{"formula": "dissociation of Ru(acac)3* into Ru(acac)2* and acac* on Ru(0001) with 12.6 preadsorbed Si atoms per nm²", "case": "1.59 nm² cell, acac: acetylacetonate", "xc": "harmonic transition-state theory on rev-vdW-DF2", "remark": "this method missed its lab check on clean surfaces' barriers; the layer has a lower arrangement that the search missed; the search may have missed a lower arrangement of the layer; the path may rise further; only an estimate, as no saddle converged; may be too fast, as any rise to the separated fragments isn't counted", "log10 of the reaction probability per gas-surface collision at 300 °C": -5.6}
{"formula": "reaction Rh(CH2CHCHCH2)(Cp)* → Rh(Cp)* + CH2CHCHCH2* on Rh(111) precovered with 12.7 H per nm²", "case": "1.57 nm² cell", "xc": "harmonic transition-state theory on r2SCAN+rVV10//rev-vdW-DF2", "remark": "the same calculation in rev-vdW-DF2 missed its lab check on clean surfaces' barriers; no saddle was found on the path; the slab's lower magnetic state isn't used; may be too fast, as any rise to the separated fragments isn't counted", "log₁₀ of the reaction probability per gas-surface collision at 300 °C, without blocking by the layer": 0.0}
{"formula": "AlH3(N(CH3)3)(a) → AlH3(a) + N(CH3)3(a) over Mo (110) at a Br precoverage of 5.3 per nm²", "case": "1.12 nm² cell", "xc": "harmonic transition-state theory on optB88-vdW//rev-vdW-DF2", "remark": "the same calculation in rev-vdW-DF2 missed its lab check on clean surfaces' barriers; the layer rearranges into a higher form than its reference, and a lower one may exist; only an estimate, as no saddle converged; may be too fast, as any rise to the separated fragments isn't counted", "log₁₀ of the reaction probability per gas-surface collision at 300 °C, without blocking by the layer": 0.0}
{"formula": "reaction Ir(C2H4)2(acac)* → Ir(C2H4)(acac)* + C2H4* on Ir(111) precovered with 5.6 NH per nm²", "case": "1.61 nm² cell, acac: acetylacetonate", "xc": "harmonic transition-state theory on optB88-vdW//rev-vdW-DF2", "remark": "the same calculation in rev-vdW-DF2 missed its lab check on clean surfaces' barriers; the layer has a lower arrangement that the search missed; the layer rearranges into a higher form than its reference, and a lower one may exist; the search may have missed a lower arrangement of the layer; any barrier to entering the layer is left out; may be too fast, as any rise to the separated fragments isn't counted", "log₁₀ of the reaction probability per gas-surface collision at 300 °C, without blocking by the layer": -2.2}